tetragonal SrTiO3 in I4/mcm, +2% uniaxial strain along [001] by DFT-PBEsol => lowest zone-center optical phonon frequency (negative if imaginary) -178.8 cm^-1
γ-LiAlO2, under biaxial strain of -1.6% in the (001) plane by DFT-PBEsol => static dielectric constant 6.1
ordered Si0.625Ge0.375 in P-43m, 0.5 GPa by Tersoff (force field) => lowest zone-center optical phonon frequency (negative if imaginary) 178.6 cm^-1
LuBiAl2O6 in R32 by DFT-PBE => average electron effective mass 0.41 m_e